Computed values

1. hydroxylated (101) face of α-cristobalite SiO2 with 4.9 OH nm⁻² present as single silanols, band of the Si-O stretch of O bonded to Mo and Si (mixed with the Mo-O stretch of O bonded to Mo and Si; one mode per cell) at the reacting site after the step O-Mo(NMe2)3* → O-MoH(NMe2)2* + MeN=CH2 (earlier: Mo(NMe2)4 binds at O-H and loses NMe2 as HNMe2), cell area 1.6 nm²: GGA-PBEsol (remark: not checked against measurements; the product may have lower forms; rough, from few k-points) integrated IR absorption intensity per cell, summed over both in-plane polarisations 220 km/mol